Computed values

ZrO<sub>2</sub> with the monoclinic P21/c structure and 25% cationic substitution by Ge, cell and ions relaxed to zero stress, single Zr<sub>24</sub>Ge<sub>8</sub>O<sub>64</sub> SQS cell | r2SCAN meta-GGA (remark: not checked against measurements; the monoclinic phase is strongly distorted) | shortest cell edge in the pseudocubic setting 5.030 Å | intermediate pseudocubic lattice constant 5.047 Å | longest pseudocubic lattice parameter 5.398 Å